Task: estimate the PET-OMAD-S (machine-learned potential) result for SrRu2BGe2 (P4/mmm).
Answer: formation energy from the elements -0.48 eV/atom